* FeNiB2 (Pmn21), +2% biaxial strain in the (001) plane, other dimensions held: DFT (LDA) average nearest-neighbour interatomic distance 1.961 Å, shortest B–neighbor distance in the first coordination shell 1.864 Å, maximum first-shell bond length around boron 2.204 Å
* BaPbO₂ (Pma2), +3% [100] uniaxial strain, lateral dimensions fixed: rev-vdW-DF2 average nearest-neighbour interatomic distance 2.367 Å, shortest O–neighbor distance in the first coordination shell 2.244 Å, maximum first-shell bond length around oxygen 2.252 Å
* Li₈VO₆ (R3̄), +2% equibiaxial strain in (0001), other strain components zero: DFT-PBE average nearest-neighbour interatomic distance 1.953 Å, shortest Li–neighbor distance in the first coordination shell 1.917 Å, maximum first-shell bond length around lithium 2.526 Å
* AgAuHgSiSe4 (I-4): DFT (LDA) average nearest-neighbour interatomic distance 2.412 Å, lattice parameter a 5.827 Å, lattice parameter c 11.51 Å, average Se-site bond length (4 nearest neighbors) 2.519 Å